Relaxed structures from a DFT study of Ni(Me-amd)2 adsorbed on Al/Ni-terminated NiAl(110) precovered with 2.4 Me-amd per nm²

They can include metastable forms and reference structures, such as a clean host or a free molecule. Learned potentials proposed many of the starting structures, and made any amorphous part.

A slab (Al56C24H54N12Ni57), relaxed in rev-vdW-DF2 with the first 56 atoms held:
203
Lattice="14.112 0 0 -4.704 11.6418 0 0 0 30" pbc="T T F"
Ni 0 0 6
Ni 7.056 0 6
Al 4.704 0.832 6
Al 11.76 0.832 6
Ni 2.352 1.663 6
Ni 9.408 1.663 6
Al 0 2.495 6
Al 7.056 2.495 6
Ni 4.704 3.326 6
Ni 11.76 3.326 6
Al 2.352 4.158 6
Al 9.408 4.158 6
Ni 0 4.989 6
Ni 7.056 4.989 6
Al -2.352 5.821 6
Al 4.704 5.821 6
Ni 2.352 6.652 6
Ni 9.408 6.652 6
Al 0 7.484 6
Al 7.056 7.484 6
Ni -2.352 8.316 6
Ni 4.704 8.316 6
Al 2.352 9.147 6
Al 9.408 9.147 6
Ni 0 9.979 6
Ni 7.056 9.979 6
Al -2.352 10.81 6
Al 4.704 10.81 6
Ni 3.528 0 8.037
Ni 10.584 0 8.037
Al 1.176 0.832 8.037
Al 8.232 0.832 8.037
Ni 5.88 1.663 8.037
Ni 12.936 1.663 8.037
Al 3.528 2.495 8.037
Al 10.584 2.495 8.037
Ni 1.176 3.326 8.037
Ni 8.232 3.326 8.037
Al -1.176 4.158 8.037
Al 5.88 4.158 8.037
Ni 3.528 4.989 8.037
Ni 10.584 4.989 8.037
Al 1.176 5.821 8.037
Al 8.232 5.821 8.037
Ni -1.176 6.652 8.037
Ni 5.88 6.652 8.037
Al 3.528 7.484 8.037
Al 10.584 7.484 8.037
Ni 1.176 8.316 8.037
Ni 8.232 8.316 8.037
Al -1.176 9.147 8.037
Al 5.88 9.147 8.037
Ni -3.528 9.979 8.037
Ni 3.528 9.979 8.037
Al 1.176 10.81 8.037
Al 8.232 10.81 8.037
Ni 14.085 0.014 10.035
Al 4.704 0.821 10.05
Al 11.76 0.843 10.048
Al 0.013 2.504 10.035
Al 7.049 2.491 10.036
Ni 0.003 4.979 10.008
Ni 7.027 4.978 10.027
Al -2.344 5.834 10.034
Al 4.692 5.808 10.041
Ni 2.35 6.657 10.002
Ni 9.432 6.67 10.026
Al 7.053 7.475 10.026
Ni 4.723 8.319 10.047
Al 2.345 9.143 10.02
Al 9.416 9.157 10.049
Al -2.359 10.816 10.036
Ni 2.373 11.634 10.03
Ni 2.382 1.675 10.066
Ni 9.403 1.681 10.139
Ni 11.739 3.333 10.057
Al 2.352 4.155 10.051
Al 9.409 4.171 10.05
Al -0.005 7.484 10.059
Ni -0.024 9.959 10.058
Ni 7.053 9.973 10.135
Al 4.7 10.809 10.051
Ni 4.699 3.311 10.187
Ni -2.349 8.327 10.192
Ni 10.579 0.013 11.895
Ni 5.921 1.639 11.92
Ni 12.94 1.707 11.925
Ni 8.186 3.342 11.907
Ni 3.502 5.001 11.943
Ni 10.61 5.04 11.934
Ni -1.177 6.626 11.944
Ni 5.871 6.639 11.916
Ni 1.199 8.327 11.938
Ni 8.234 8.292 11.891
Ni 3.509 9.946 11.922
Ni -3.547 10.024 11.935
Ni -1.192 11.62 11.942
Ni 1.185 3.331 11.965
Al 1.172 0.84 12.117
Al -1.159 4.17 12.143
Al 1.17 5.829 12.14
Al 8.235 5.815 12.098
Al 3.519 7.471 12.124
Al 1.168 10.82 12.118
Al 8.243 0.827 12.4
Al 3.529 2.498 12.446
Al 10.564 2.526 12.398
Al 5.854 4.167 12.43
Al 10.582 7.509 12.431
Al -1.173 9.141 12.426
Al 5.88 9.135 12.388
Al 8.216 10.809 12.372
N 8.639 0.795 14.346
H 13.424 1.123 14.338
N 6.189 9.189 14.35
N 7.765 10.903 14.305
N 3.886 2.457 14.389
N 10.185 2.541 14.351
N 5.706 3.921 14.385
H 8.626 7.484 14.396
N 10.669 7.915 14.371
N -1.289 8.802 14.371
H 3.021 10.561 14.402
H 11.426 4.226 14.451
H 4.961 7.503 14.459
H 0.767 9.164 14.465
H 2.113 1.371 14.631
H 7.026 5.522 14.589
C 13.136 0.327 15.048
C 9.379 1.695 15.006
C 4.921 3.034 15.015
C -2.374 8.378 15.031
C 6.978 10.062 14.986
C 10.829 3.598 15.13
H 1.189 3.677 15.051
H 3.066 5.795 15.089
H 1.407 6.395 15.137
C 9.444 7.636 15.119
C 5.467 8.2 15.144
C 3.275 11.374 15.103
C 3.062 1.528 15.166
C 6.714 4.636 15.164
C -0.095 9.125 15.15
H 3.537 0.533 15.264
H 7.621 4.03 15.345
H -0.188 4.712 15.488
H 9.357 11.614 15.542
H 7.039 0.071 15.578
H 10.094 4.27 15.611
H -0.175 10.109 15.649
C 2.321 6.292 15.739
H 9.525 6.722 15.737
H 12.479 0.792 15.802
H 6.139 7.589 15.772
H 9.148 8.48 15.763
H 4.699 8.66 15.791
H 11.502 3.198 15.908
C 0.518 3.959 15.885
H 0.128 8.363 15.914
H 3.931 10.939 15.875
H 2.698 7.295 15.982
H 6.319 4.994 16.13
H 2.826 1.917 16.169
H -0.072 3.075 16.167
C 5.218 2.637 16.442
C 9.303 1.793 16.514
C -2.354 8.417 16.543
C 6.979 10.116 16.5
H 5.115 1.547 16.554
H 6.232 2.918 16.743
H 9.089 2.829 16.813
H 8.525 1.153 16.938
H -1.664 7.648 16.929
H 6.72 9.148 16.941
H -1.986 9.389 16.904
H 7.958 10.422 16.89
H 6.237 10.848 16.86
H 10.268 1.53 16.978
C 2.078 5.473 16.963
H 10.776 8.23 16.982
N 1.209 4.464 17.053
H 4.503 3.087 17.156
H 0.441 1.091 17.442
H 4.817 5.842 17.575
H 3.883 7.324 17.915
N 2.766 5.542 18.115
C 4.012 6.267 18.209
Ni 2.329 3.712 18.394
C 0.791 1.016 18.48
N 1.944 1.862 18.649
H -3.679 11.595 18.673
H -0.054 1.302 19.139
H 4.361 6.254 19.25
C 2.731 1.846 19.728
N 3.487 2.946 19.7
H -2.262 11.463 20.394
H 5.048 4.103 20.456
C 2.72 0.802 20.803
C 4.247 3.441 20.817
H 3.702 0.714 21.285
H 4.723 2.625 21.387
H 3.626 4.027 21.523
H 1.985 1.058 21.584

A slab (Al56C24H54N12Ni57), relaxed in rev-vdW-DF2 with the first 56 atoms held:
203
Lattice="14.112 0 0 -4.704 11.6418 0 0 0 30" pbc="T T F"
Ni 0 0 6
Ni 7.056 0 6
Al 4.704 0.832 6
Al 11.76 0.832 6
Ni 2.352 1.663 6
Ni 9.408 1.663 6
Al 0 2.495 6
Al 7.056 2.495 6
Ni 4.704 3.326 6
Ni 11.76 3.326 6
Al 2.352 4.158 6
Al 9.408 4.158 6
Ni 0 4.989 6
Ni 7.056 4.989 6
Al -2.352 5.821 6
Al 4.704 5.821 6
Ni 2.352 6.652 6
Ni 9.408 6.652 6
Al 0 7.484 6
Al 7.056 7.484 6
Ni -2.352 8.316 6
Ni 4.704 8.316 6
Al 2.352 9.147 6
Al 9.408 9.147 6
Ni 0 9.979 6
Ni 7.056 9.979 6
Al -2.352 10.81 6
Al 4.704 10.81 6
Ni 3.528 0 8.037
Ni 10.584 0 8.037
Al 1.176 0.832 8.037
Al 8.232 0.832 8.037
Ni 5.88 1.663 8.037
Ni 12.936 1.663 8.037
Al 3.528 2.495 8.037
Al 10.584 2.495 8.037
Ni 1.176 3.326 8.037
Ni 8.232 3.326 8.037
Al -1.176 4.158 8.037
Al 5.88 4.158 8.037
Ni 3.528 4.989 8.037
Ni 10.584 4.989 8.037
Al 1.176 5.821 8.037
Al 8.232 5.821 8.037
Ni -1.176 6.652 8.037
Ni 5.88 6.652 8.037
Al 3.528 7.484 8.037
Al 10.584 7.484 8.037
Ni 1.176 8.316 8.037
Ni 8.232 8.316 8.037
Al -1.176 9.147 8.037
Al 5.88 9.147 8.037
Ni -3.528 9.979 8.037
Ni 3.528 9.979 8.037
Al 1.176 10.81 8.037
Al 8.232 10.81 8.037
Ni 7.07 0.035 9.99
Al 11.774 0.82 9.995
Al 0.022 2.488 10.039
Al 7.061 2.512 9.992
Ni 4.668 3.294 10.046
Ni 11.745 3.289 10.01
Al 2.355 4.152 10.025
Al 9.411 4.154 10.013
Ni 0.044 5.011 10.044
Ni 7.079 5.016 10.009
Al 4.69 5.818 10.042
Al 11.761 5.796 9.991
Al 7.048 7.487 9.994
Ni -2.36 8.272 9.991
Al 9.408 9.135 10.03
Al 4.709 10.814 10.031
Al 4.66 0.816 10.108
Ni 9.402 1.664 10.12
Ni 9.42 6.641 10.12
Al 0.052 7.493 10.102
Al 2.345 9.14 10.083
Ni 0.004 9.976 10.089
Ni 7.059 9.974 10.086
Al -2.339 10.809 10.082
Ni 2.356 1.629 10.196
Ni 2.357 6.674 10.197
Ni 4.696 8.327 10.165
Ni -4.688 11.621 10.164
Ni 10.627 0.041 11.887
Ni 12.893 1.638 11.882
Ni 5.976 1.732 11.881
Ni 1.229 3.332 11.943
Ni 8.213 3.368 11.886
Ni 10.615 4.933 11.883
Ni 3.485 4.957 11.941
Ni -1.252 6.572 11.873
Ni 5.94 6.664 11.883
Ni 8.198 8.259 11.887
Ni -3.536 9.859 11.919
Ni 3.545 10.086 11.921
Al -1.214 9.027 12.022
Al 1.226 10.918 12.024
Al -1.154 4.111 12.051
Al 5.872 4.194 12.054
Ni 1.251 8.398 12.18
Ni -1.247 11.54 12.182
Al 10.606 2.488 12.312
Al 8.225 5.812 12.319
Al 5.882 9.187 12.335
Al 8.238 10.756 12.336
Al 1.086 0.827 12.398
Al 8.274 0.914 12.444
Al 3.582 2.471 12.389
Al 1.137 5.826 12.376
Al 10.559 7.389 12.432
Al 3.627 7.472 12.382
Ni 9.423 4.147 13.97
H 8.208 8.464 14.138
N 1.206 8.398 14.156
N -1.205 11.53 14.159
H 5.917 11.457 14.159
N 4.017 2.126 14.296
N 10.45 2.524 14.317
N 8.408 5.776 14.322
N 0.743 6.149 14.289
N 4.135 7.496 14.335
N 5.382 9.441 14.253
N 8.735 10.483 14.251
N 0.584 0.779 14.355
N 8.354 1.458 14.378
H 12.516 2.784 14.363
H 0.341 4.141 14.392
H 4.482 4.12 14.412
H 6.344 5.528 14.392
N 10.512 6.83 14.361
H -1.633 7.493 14.417
H -2.616 10.012 14.436
H 6.389 0.791 14.462
H 3.211 5.645 14.496
H 2.626 9.902 14.472
H 1.569 2.596 14.553
H -0.941 9.487 14.643
H 0.951 10.45 14.587
C 1.625 9.612 14.833
C -1.636 10.321 14.839
C 3.868 0.933 14.89
C 0.874 7.341 14.888
C 8.498 9.202 14.909
C 5.626 10.714 14.923
C 9.311 2.164 15.016
C 9.562 6.118 15.006
C 4.771 8.486 14.961
C 9.346 11.431 14.969
C 11.695 2.64 15.082
C 4.335 3.282 15.102
C 0.472 4.977 15.09
C 7.173 5.665 15.103
C 3.72 6.365 15.148
C -2.392 7.11 15.113
C 7.168 1.144 15.152
C 1.022 1.888 15.186
H 9.413 8.831 15.397
H 4.715 11.083 15.418
H 11.893 1.704 15.635
H 0.173 2.418 15.648
H 4.58 5.86 15.618
H -1.976 6.2 15.574
H 6.768 2.031 15.667
H 5.265 3.181 15.688
H -0.452 5.044 15.691
H 6.987 6.601 15.661
H 7.685 9.227 15.656
H 6.441 10.676 15.667
H 11.702 3.49 15.787
H 3.515 3.553 15.798
H 1.309 4.723 15.77
H 7.169 4.814 15.806
H 7.355 0.362 15.915
H -2.557 7.857 15.915
H 1.663 9.524 15.931
H -1.73 10.433 15.932
H 1.689 1.568 16.001
H 3.028 6.651 15.954
C 4.157 0.769 16.373
C 0.604 7.487 16.376
C 9.304 2.253 16.525
C 9.597 6.014 16.514
C 4.793 8.523 16.474
C 9.31 11.384 16.482
H -0.049 8.351 16.567
H 0.064 11.515 16.55
H 4.696 1.632 16.775
H 0.116 6.598 16.785
H 13.738 0.724 16.893
H 8.316 2.543 16.906
H 10.034 2.982 16.892
H 8.867 5.29 16.888
H 10.589 5.711 16.871
H 5.053 7.537 16.883
H 3.799 8.786 16.873
H 5.513 9.254 16.855
H 8.593 10.644 16.851
H -3.81 11.131 16.892
H 3.237 0.659 16.969
H 9.547 1.27 16.974
H 9.374 6.996 16.977
H 1.528 7.643 16.955
